MACE-MPA-0 (machine-learned potential) predicts that IrLaMgGe₂ (space group F222, no. 22) (F222-type ordering) has a Hill shear modulus of 47.50 GPa, a Young's modulus E in the Hill approximation of 121.1 GPa, a max. Γ phonon freq. (computed cell) of 317.4 cm^-1, a configurational energy (I-4m2 ordering taken as zero) of -1.207 meV atom⁻¹, a Poisson's ratio (Hill) of 0.275 and a v_L (polycrystal) of 4.295 km/s.
SCAN0 gives C₂₆H₁₆O₂ (space group P2₁/c, no. 14) (at 1 GPa) a theoretical energy gap of 3.25 eV.
r²SCAN predicts that MnAg₂SiSe₄ (space group I-4, no. 82) has a mass per unit volume of 5.148 g/cm^3, an average distance from each atom to its closest neighbor of 2.412 angstrom, an a-axis length of 5.968 angstrom, a c of 11.13 angstrom and an average distance from the Ag site to its 4 nearest neighbors of 2.663 angstrom.
r2SCAN+rVV10 gives MnKFrF₅ (space group Pmmm, no. 47) a mean atomic volume of 19.1 A^3/atom.
r²SCAN gives SnMgTe₂ (space group P4/nmm, no. 129) (remark: doubtful) a real refractive index (589 nm) of 3.412.
PBEsol predicts that PbMnSc (space group Pnma, no. 62) has a mass per unit volume of 8.409 g/cm^3, an average distance from each atom to its closest neighbor of 2.800 angstrom, an a-axis length of 7.115 angstrom, a b-axis lattice constant of 4.157 angstrom, a c of 8.202 angstrom and an average distance from the Pb site to its 9 nearest neighbors of 2.871 angstrom.
SCAN gives TaMnNi5Rh (space group Pmmm) (+1.6% uniaxial strain along [010]) a R at 589 nm of 61.69 %, a real refractive index (589 nm) of 4.637, an Im(ñ) at 589 nm of 4.079, a real refractive index (193 nm) of 1.186 and an Im(ñ) at 193 nm of 2.208.
r²SCAN predicts that La₃B₂C₂N₂ (space group C2/m, no. 12) ((100)-plane biaxial strain: +1%, cell clamped out of plane) has an average distance from each atom to its closest neighbor of 1.805 angstrom, a distance from lanthanum to the closest atom in its first coordination shell of 2.587 angstrom and a largest La–ligand distance in the first coordination shell of 2.903 angstrom.